Simulation summary

compound & space group & case & functional & remark & result \\
\hline
trigonal PtSnSSe$_3$ & P3m1, #156 & neutral H at an interstitial site, 24-atom cell, chemical potentials of the pure elements & optB88-vdW & doubtful: it includes the strain energy of another functional's geometry & defect formation energy 0.57 eV \\
CsCl-type AlRh & - & Y at the Rh position, 1 out of 16 & PBEsol+DMFT & - & largest lasting moment of a d shell in the paramagnet 0.082 μB; largest instantaneous moment of a d shell 1.143 μB \\
hexagonal BiAg$_6$Mg & P$\bar{6}$m2, #187 & Cd at the Mg position, 1 out of 6 & PBEsol & - & density of states within about 0.4 eV of the Fermi level 0.315 states/eV per atom \\
trigonal Bi$_2$SrO$_6$ & P$\bar{3}$1m, #162 & Nb at the Bi position, 25% Nb-doped & PBEsol & - & computed gap between filled and empty levels 1.541 eV \\
tetragonal Ga$_3$V & I4/mmm, #139 & Al at the Ga position (site 2 of 2), 1 out of 27 & HSE06 & - & density of states within about 0.4 eV of the Fermi level 0.151 states/eV per atom \\
monoclinic Ga$_5$InSe$_2$S$_4$ & Cm, #8 & - & HSE06+D3 & - & volume 23.9 Å³ per atom \\
monoclinic MoCrY$_2$CSi$_2$ & Cm, #8 & Mn at the Cr position, 1 out of 4 & r²SCAN & - & density of states within about 0.4 eV of the Fermi level 0.395 states/eV per atom; spin polarisation near the Fermi level 6.78 %; net spin moment of the cell 3.757 μB; largest spin moment on one atom 2.316 μB \\
trigonal GaZn$_2$Sc$_3$ & P$\bar{3}$m1, #164 & neutral Zn on the Ga site, periodic cell with 36 atoms & r²SCAN & - & density of states within about 0.4 eV of the Fermi level 0.652 states/eV per atom \\
trigonal In$_4$Cu$_5$Ni$_3$ (10$\bar{1}$0) surface & P$\bar{3}$m1, #164 & t$_{film}$ = 11.1 Å & vdW-DF3-opt2 & doubtful: it includes the strain energy of another functional's geometry & surface energy 1.33 J/m² \\
orthorhombic TlCs$_2$Sb (100) surface & Imm2, #44 & t$_{film}$ = 9.2 Å & PBEsol & - & surface energy 0.24 J/m² \\
monoclinic ordered W$_{0.5}$Mo$_{0.5}$O$_3$ & Pm, #6 & 2D form, 2 monolayers & PBEsol & - & computed smallest direct gap 1.707 eV \\
monoclinic Cu$_3$SrGe$_2$ (110) surface & C2/m, #12 & t$_{film}$ = 11.6 Å & r²SCAN+D3(BJ)-ATM & - & work function 3.40 eV \\